Simulation summary

tetragonal B2RuV2(201) in P4/mbm / r2SCAN / surface energy: 2.89 J/m²